| formula | system | method | remark | ΔE‡ for 10 Å migration from the lowest-energy site [eV] |
|---|---|---|---|---|
| added indium atom in amorphous SiO₂ of low density | charge: +1, configurational average over supercells | HSE06 on r2SCAN geometries | not checked against measurements; the glass is a bond-switching model | 0.32 |
| interstitially incorporated Cu in amorphous ZrO₂ | charge: +1, configurational average over supercells | DFT (r2SCAN) | not checked against measurements; a learned potential made the glass | 2.16 |
| an extra Ru atom in borosilicate glass with four B to 15 Si | charge 0, mean over cells | DFT (r2SCAN) | not checked against measurements; the glass is a bond-switching model | 1.14 |
| an extra In atom in hydrogenated amorphous silicon carbonitride (SiCN:H) with 39% H | charge +1, mean over cells | DD-PBE0 on r2SCAN geometries | not checked against measurements; the glass is a bond-switching model | 1.00 |
| isolated Na atom dissolved interstitially in a-C:H (H atomic fraction 36%) | charge: 0, configurational average over supercells | r2SCAN+rVV10 on r2SCAN geometries | not checked against measurements; the glass is a bond-switching model; charge or spin leaves the guest in some cells | 1.12 |
| interstitially incorporated In in amorphous Si₃N₄ | charge: +1, configurational average over supercells | DD-PBE0 on r2SCAN geometries | not checked against measurements; a learned potential made the glass; the guest binds to a flaw of the glass in some cells; a lower path may be missing | 5.39 |
| Na atom inserted into amorphous SiBCN containing 8% H | charge: +1, configurational average over supercells | r2SCAN+rVV10 on r2SCAN geometries | not checked against measurements; the glass is a bond-switching model; the guest binds to a flaw of the glass in some cells | 0.99 |
| interstitially incorporated Sc in amorphous SiO₂ | charge: +1, configurational average over supercells | DFT (r2SCAN) | this method missed its lab check; a learned potential made the glass; an electronic state is unsure; a lower path may be missing | 3.00 |
| interstitially incorporated Al in amorphous Si₄O₅N₂ | charge: 0, configurational average over supercells | r2SCAN+rVV10 on r2SCAN geometries | not checked against measurements; a learned potential made the glass; charge or spin leaves the guest in some cells; a lower path may be missing | 3.68 |
| an extra Bi atom in amorphous SiO2 | charge 0, mean over cells | DFT (r2SCAN) | not checked against measurements; a learned potential made the glass; charge or spin leaves the guest in some cells | 2.18 |
| one In atom dissolved in the fluorosilicate dielectric (SiOF) with 7% F | charge: +1, configurational average over supercells | PBEsol on r2SCAN geometries | not checked against measurements; the glass is a bond-switching model | 0.94 |
| interstitially incorporated Co in amorphous TiO₂ | charge: +3, configurational average over supercells | HSE06 on r2SCAN geometries | not checked against measurements; a learned potential made the glass | 2.27 |
| extra cobalt atom in a borosilicate glass with four B to 15 Si atoms | charge: +1, configurational average over supercells | DFT (r2SCAN) | not checked against measurements; the glass is a bond-switching model | 0.76 |
| interstitially incorporated Ru in amorphous InGaZnO₄ | charge: +4, configurational average over supercells | DD-PBE0 on r2SCAN geometries | not checked against measurements; a learned potential made the glass; an electronic state is unsure; a lower path may be missing | 4.94 |
| Cu dissolved interstitially in a-SiCN:H with 39% H | charge: +1, configurational average over supercells | DFT (r2SCAN) | not checked against measurements; the glass is a bond-switching model | 1.39 |
| interstitially incorporated Cu in amorphous ZrSiO₄ | charge: +1, configurational average over supercells | PBEsol on r2SCAN geometries | not checked against measurements; a learned potential made the glass | 1.32 |